DFT results

Calculations on the gas-phase reaction Al(C2H5)2Cp → Al(C2H5)2 + Cp with CCSD(T)//PBE0-D3(BJ) (remark: not checked against measurements) yield an enthalpy of reaction at 298 K of 338.6 kJ/mol.
With PW6B95-D3(BJ)//ωB97X-D3(BJ), we obtain for the gas-phase oxidative addition of SiH₂Cl₂ to Mo(CO)₅ to form Mo(SiH₂Cl)Cl(CO)₅ (remark: the same calculation in ωB97M-V missed its lab check on transition metals' reaction enthalpies) a ΔH$_{rxn}$ at 298 K of 0.2 kJ/mol.
Calculations on the gas-phase insertion pathway from TiF$_4$ + SiF$_2$ to Ti(SiF$_3$)F$_3$ with ωB97M-V//ωB97X-D3(BJ) (remark: this method missed its lab check on transition metals' reaction enthalpies) yield a ΔH$_{rxn}$ at 298 K of -68.1 kJ/mol, a Δ$_r$G(100 °C, 1 bar) of -11.1 kJ/mol, a Δ$_r$G(200 °C, 1 bar) of 5.1 kJ/mol, a Δ$_r$G(300 °C, 1 bar) of 21.4 kJ/mol and a Δ$_r$G(400 °C, 1 bar) of 37.6 kJ/mol.
Calculations on the gas-phase reaction ZnH(SMe) → Zn + MeSH with r2SCAN-D4//PBE0-D3(BJ) (remark: not checked against measurements) yield an enthalpy of reaction at 298 K of 79.9 kJ/mol.
With ωB97M-V//ωB97X-D3(BJ), we obtain for the gas-phase protolysis Rh(acac)(cod) + N2H4 → Rh(NH2NH)(cod) + Hacac (Hacac: acetylacetone (enol), acac: acetylacetonate, cod: 1,5-cyclooctadiene) (remark: this method missed its lab check on transition metals' reaction enthalpies) a ΔH$_{rxn}$ at 298 K of 103.7 kJ/mol, a Δ$_r$G(100 °C, 1 bar) of 93.7 kJ/mol, a Δ$_r$G(200 °C, 1 bar) of 90.6 kJ/mol, a Δ$_r$G(300 °C, 1 bar) of 87.4 kJ/mol and a Δ$_r$G(400 °C, 1 bar) of 84.0 kJ/mol.
With PW6B95-D3(BJ)//ωB97X-D3(BJ), we obtain for the gas-phase reaction Zr(N(CH3)2)4 + SiH3NHSiH3 → Zr(N(SiH3)2)(N(CH3)2)3 + HN(CH3)2 (second reactant: a molecular model of an imide bridge; surface modeled: silicon nitride) (remark: not checked against measurements) a ΔH$_{rxn}$ at 298 K of -37.9 kJ/mol.
Calculations on the gas-phase reaction cyclo[CH2CH2CH2CH2CH2CH2CHCH] → cyclo[CH2CH2CH2CH2CHCHCHCH] + H2 with r2SCAN-D4//PBE0-D3(BJ) (remark: not checked against measurements) yield an enthalpy of reaction at 298 K of 88.2 kJ/mol.
Calculations on the gas-phase reaction InH2(vinyl) → InH + C2H4 with ωB97M(2)//PBE0-D3(BJ) (remark: not checked against measurements) yield an enthalpy of reaction at 298 K of -11.7 kJ/mol.
With PBE0-D3(BJ)//ωB97X-D3(BJ), we obtain for the protolytic elimination of CH$_3$CHCH$_2$ from Rh(CH$_2$CHCH$_2$)$_3$ + HCl to form Rh(CH$_2$CHCH$_2$)$_2$Cl in the gas phase (remark: the same calculation in ωB97M-V missed its lab check on transition metals' reaction enthalpies) a ΔH$_{rxn}$ at 298 K of -41.8 kJ/mol.
With CCSD(T)//PBE0-D3(BJ), we obtain for the gas-phase reaction Sn(iPr)(NMe2)3 + H2O → Sn(NMe2)3(OH) + C3H8 (remark: not checked against measurements) an enthalpy of reaction at 298 K of -42.3 kJ/mol.
With ωB97M-V//PBE0-D3(BJ), we obtain for the gas-phase reaction GeI4 + HF → GeFI3 + HI an enthalpy of reaction at 298 K of 19.5 kJ/mol, a free energy change ΔG for the reaction at 298 K, 1 bar of 13 kJ/mol, a free energy change ΔG for the reaction at 500 K, 1 bar of 8 kJ/mol and a free energy change ΔG for the reaction at 700 K, 1 bar of 1 kJ/mol.
Calculations on the gas-phase oxidative addition of SiH$_2$Cl$_2$ to Ru(CH$_2$CHCHCH$_2$)(CO)$_2$ to form Ru(CH$_2$CHCHCH$_2$)(SiH$_2$Cl)Cl(CO)$_2$ with PW6B95-D3(BJ)//ωB97X-D3(BJ) (remark: the same calculation in ωB97M-V missed its lab check on transition metals' reaction enthalpies) yield a ΔH$_{rxn}$ at 298 K of -51.8 kJ/mol.
With ωB97M-V//PBE0-D3(BJ), we obtain for the gas-phase reaction In(NEt2)3 + H2S → In(NEt2)2(SH) + HNEt2 (remark: not checked against measurements) an enthalpy of reaction at 298 K of -83.1 kJ/mol, a free energy change ΔG for the reaction at 298 K, 1 bar of -94 kJ/mol, a free energy change ΔG for the reaction at 500 K, 1 bar of -103 kJ/mol and a free energy change ΔG for the reaction at 700 K, 1 bar of -112 kJ/mol.
With PBE0-D3(BJ), we obtain for the gas-phase reaction Pt(MeCp)Me3 + NH3 → PtMe3(NH2) + MeCpH (remark: not checked against measurements) an enthalpy of reaction at 298 K of 162.2 kJ/mol and an entropy of reaction, ΔS$_{rxn}$ (T = 298 K, P = 1 bar) of 44 J/(mol K).
Calculations on the gas-phase reaction HiPr-amd → CH3CH(CH3)NHC(CH3)NH + CH3CHCH2 (HiPr-amd: N,N'-diisopropylacetamidine) with RPBE//PBE0-D3(BJ) (remark: not checked against measurements) yield an enthalpy of reaction at 298 K of 34.8 kJ/mol.
With rev-vdW-DF2//PBE0-D3(BJ), we obtain for the gas-phase reaction Zn(C2H5)Cl → ZnHCl + C2H4 (remark: not checked against measurements) an enthalpy of reaction at 298 K of 102.8 kJ/mol.